PBEsol ΔSCF on r2SCAN+rVV10 geometries predicts that a surface Co atom (bonded to 9 Co, and to I of the adsorbate; level with the adsorbate-free surface's top heavy atom; one of 10 alike) beside reacted SiI4 (split into Si (on Co) and 4 × I (on Co)) on bare Co(0001) (coverage 1.19 per nm²) (remark: its lab check passed, but had no case like this; other products may be lower; about the mean of a spin-split line) has a core-level Co 2p3/2 binding-energy shift (relative to the substrate's own line) of -0.19 eV.